First-principles data

[DFT (PBEsol)] Ti3Ge2 (P4/mbm), partner: MgO(001), face: (0 0 1): work of adhesion to the (001) surface of MgO using the PBEsol functional = 1.72 J/m^2, wetting ratio with the (001) surface of MgO calculated using the PBEsol functional = 0.35